With harmonic transition-state theory on r²SCAN+rVV10//rev-vdW-DF2, we obtain for *SiH → *H + *Si on Mo(110), Si precoverage 14.3 atoms/nm² (supercell area of 1.12 nm²) (remark: the same calculation in rev-vdW-DF2 missed its lab check on clean surfaces' barriers; the surface itself rearranges; the layer rearranges into a higher form than its reference, and a lower one may exist) a log10 of the reverse rate constant in s⁻¹ at 300 °C, per site at unit coverages of 7.1.
With harmonic transition-state theory on r²SCAN+rVV10//rev-vdW-DF2, we obtain for the reaction SiCl2SiCl3* → SiCl3* + SiCl2* on Si-terminated tetragonal MoSi2(112) precovered with 7.3 N per nm² (supercell area of 1.24 nm²) (remark: the same calculation in rev-vdW-DF2 missed its lab check on clean surfaces' barriers; the surface itself rearranges; the layer rearranges into a lower form than its reference; the layer has a lower arrangement that the search missed; may include a further rebuilding of the surface; a lower path, on which other bonds change too, may exist) a log10 of the reverse rate constant in s⁻¹ at 300 °C, per site at unit coverages of 0.6.
Calculations on bond cleavage in Si3H8* giving SiH3SiH2SiH2* + H* on Si-terminated C54-TiSi2(111) after preadsorption of 10.3 Cl atoms nm⁻² (supercell area of 1.36 nm²) with harmonic transition-state theory on r²SCAN+rVV10//rev-vdW-DF2 (remark: the same calculation in rev-vdW-DF2 missed its lab check on clean surfaces' barriers; the surface itself rearranges; the layer rearranges into a lower form than its reference; an adsorbed state may be short-lived; the layer has a lower arrangement that the search missed; counts from the reactant's rearranged layer; the top may be too high, as its layer is in a higher form than the reactant's; may include a further rebuilding of the surface) yield a log10 of the reverse rate constant in s⁻¹ at 300 °C, per site at unit coverages of -3.9.
Calculations on SiH2(CH3)2* → SiH2CH3* + CH3* on Ru(0001) with harmonic transition-state theory on RPBE//rev-vdW-DF2 (remark: a bond is so stretched that an adsorbate may be little more than its pieces; it probably has a faster way to split; only an estimate, as no saddle converged; a reactant or product has no intact minimum) yield a log10 of the reverse rate constant in s⁻¹ at 300 °C, per site at unit coverages of 4.8.
With harmonic transition-state theory on optB88-vdW//rev-vdW-DF2, we obtain for OSiO* → SiO* + O* on the Al-terminated θ-CuAl2(001) surface (remark: the same calculation in rev-vdW-DF2 missed its lab check on barriers) a log10 of the reverse rate constant in s⁻¹ at 300 °C, per site at unit coverages of 6.6.
Calculations on the conversion of surface-bound H2 to 2 H adatoms on the Rh(111) facet with an EtCp surface density of 2.5 per nm² (supercell area of 1.57 nm²) with harmonic transition-state theory on r²SCAN+rVV10//rev-vdW-DF2 (remark: the same calculation in rev-vdW-DF2 missed its lab check on clean surfaces' barriers; the slab's lower magnetic state isn't used) yield a log10 of the reverse rate constant in s⁻¹ at 300 °C, per site at unit coverages of 6.3 and a log10(sr) at 300 °C, with sr the reactive sticking coefficient without blocking by the layer of -0.2.